Computed values

- first intermediate in the aqueous cleavage of the Ge-N bond of GeF3-NHGe(OH)3 (a cluster model of the oxidised surface of a nitride of Ge) by H3PO4, 3 further explicit waters, etchant at 1 mol/L, associative path; at this point: adduct: ωB97M-V/SMD//B3LYP-D4 WBI of the Ge–N bond to the leaving group 0.85, IAO charge on the central Ge atom 1.83 e, partial charge on the leaving nitrogen from intrinsic atomic orbital analysis -1.09 e, Wiberg bond index of the newly formed Ge–O bond 0.45
- fourth intermediate in the aqueous cleavage of the Ge-N bond of GeF3-NHGe(OH)3 (a cluster model of the oxidised surface of a nitride of Ge) by H2O2 (keeping its O-O bond), 3 further explicit waters, etchant at 1 mol/L, associative path; at this point: adduct: ωB97M-V/SMD//B3LYP-D4 WBI of the Ge–N bond to the leaving group 0.47, IAO charge on the central Ge atom 1.78 e, partial charge on the leaving nitrogen from intrinsic atomic orbital analysis -0.88 e